* Mn3Ga (space group Pmm2), at 4 GPa: r2SCAN average volume per atom 14.1 Å³ per atom
* YPt2Sn (space group P63/mmc), -1.5% uniaxial strain along [1-100]: PBEsol average volume per atom 19.6 Å³ per atom